Task: estimate the HSE06 ΔSCF on r2SCAN+rVV10 geometries result for a surface O atom (bonded to Si, and to Hf of the adsorbate; 0.5 Å below the adsorbate-free surface's top heavy atom) beside the adsorbed product of the step (O)2HfCl2* + H2O → (O)2HfCl(OH)* + HCl (earlier: HfCl4 binds at O-H and loses Cl as HCl, then the grafted group loses Cl as HCl to another O-H) on a-SiO2 with OH coverage of 4.1 nm⁻² (at a coverage of 0.69/nm²) (remark: its lab check passed, but had no case like this; one small patch, and a learned potential made the glass; the surface is metastable, as it has a lower form; the product may have lower forms).
Answer: O 1s BE (vs. E_vac of the adsorbate-free surface, one-point calibration to experiment) 537.03 eV and XPS chemical shift of O 1s from the substrate component -1.14 eV